Q: What does RPBE give for Si₂H₆ on the bare copper (100) surface (molecular adsorption, coverage 0.99 nm⁻²) (remark: at best metastable, as a reacted form is lower in r2SCAN+rVV10)?
A: The shortest adsorbate–surface Si–Cu distance is 2.39 Å.